First-principles data

MACE-MPA-0 (machine-learned potential) predicts that a neutral Ba interstitial in KBa4Sb3O (I4/mcm) (36-atom cell, from the pure elements) has a defect formation energy of 1.36 eV.

SevenNet-0 (machine-learned potential) predicts that a neutral Ge interstitial in Sn2SiGe3 (P3m1) (24-atom cell, from the pure elements) has a defect formation energy of 1.41 eV.

r2SCAN gives a neutral O vacancy (next to 1 Ir and 2 Ru) in RuIrO4 (P-421m) (24-atom cell, from the pure elements) a defect formation energy of 4.04 eV.

PET-MAD-S 1.6 (machine-learned potential) predicts that V(Hf)× in ZrHf (R-3m, no. 166) (32-atom cell, Zr-rich) has a defect formation energy of 2.23 eV.

PBEsol predicts that V(Li)× (site 1 of 2) in GaAl2Li3O6 (C2/m, no. 12) (48-atom cell, from the pure elements) has a defect formation energy of 4.99 eV.

r²SCAN+rVV10 predicts that V(Co)× in TiCoF6 (Fm-3m, no. 225) (32-atom cell, from the pure elements) (remark: not the ground state; doubtful: it includes the strain energy of another functional's geometry) has a defect formation energy of 3.73 eV.

r2SCAN predicts that V(Si)× (site 4 of 5) in SiGe (Cm, no. 8) (30-atom cell, Ge-rich) (remark: doubtful: it includes the strain energy of another functional's geometry) has a defect formation energy of 3.45 eV.

PET-OMat-S (machine-learned potential) gives V(Cs)× in NiCsCl3 (P63/mmc, no. 194) (30-atom cell, from the pure elements) a defect formation energy of 3.85 eV.

PBEsol gives a neutral Mo-on-W antisite in WMoO6 (P4mm) (32-atom cell, from the pure elements) (remark: doubtful) a defect formation energy of 0.82 eV.

r2SCAN predicts that V(O)× (4-fold site) in BiNa3O4 (P2/c, no. 13) (32-atom cell, from the pure elements) has a defect formation energy of 2.64 eV.

PBEsol gives a neutral N vacancy (next to 1 Si) in Zr3Si3N8 (R3) (28-atom cell, from the pure elements) a defect formation energy of 3.22 eV.

r2SCAN predicts that V(P)× (next to 4 Ga) in Ga2InP3 (P3m1, no. 156) (24-atom cell, from the pure elements) has a defect formation energy of 3.55 eV.

PBE gives V(As)× (next to 4 Al) in Al3In2As5 (Cm, no. 8) (30-atom cell, from the pure elements) (remark: doubtful: it includes the strain energy of another functional's geometry) a defect formation energy of 3.79 eV.

WC gives H(i)× in Ge (P-3m1, no. 164) (36-atom cell, from the pure elements) (remark: doubtful: it includes the strain energy of another functional's geometry) a defect formation energy of 1.19 eV.

LDA predicts that V(N)× (next to 4 Mo and 2 Ti) in MoTiN2 (Pmm2, no. 25) (32-atom cell, from the pure elements) (remark: doubtful: it includes the strain energy of another functional's geometry) has a defect formation energy of 4.65 eV.

LAK gives V(O)× (next to 1 Ge, 1 Si and 1 Sn) in Sn2SiGeO8 (Immm, no. 71) (24-atom cell, from the pure elements) (remark: doubtful: it includes the strain energy of another functional's geometry) a defect formation energy of 4.47 eV.

PBE gives V(Ti)× (3-fold site) in Ti2NiMnO6 (R3, no. 146) (40-atom cell, from the pure elements) a defect formation energy of 6.19 eV.

r2SCAN predicts that V(O)× (next to 3 Zr) in Zr3SiO8 (Cmmm, no. 65) (24-atom cell, from the pure elements) has a defect formation energy of 6.73 eV.

rev-vdW-DF2 predicts that Te(Sb)× in YGe2SbTe5 (P3m1, no. 156) (36-atom cell, from the pure elements) has a defect formation energy of 1.09 eV.

r2SCAN predicts that a neutral S vacancy (next to 2 Nb and 1 Re) in a sheet of NbMoReS6 (27-atom cell, from the pure elements) has a defect formation energy of 2.75 eV.

rSCAN predicts that a neutral Si vacancy in Ge2SiN4 (I-42d) (28-atom cell, from the pure elements) (remark: doubtful: it includes the strain energy of another functional's geometry) has a defect formation energy of 10.61 eV.

PBEsol gives Sn(Pb)× (12-fold site) in TiSnPb2O6 (P4mm, no. 99) (30-atom cell, from the pure elements) a defect formation energy of 0.25 eV.

PBE predicts that Ir(i)× in fcc Ir (27-atom cell, from the pure elements) (remark: doubtful: it includes the strain energy of another functional's geometry) has a defect formation energy of 13.27 eV.

LDA gives V(Ba)× in Au2Ba (P6/mmm, no. 191) (36-atom cell, Ba-rich) (remark: doubtful: it includes the strain energy of another functional's geometry) a defect formation energy of 5.03 eV.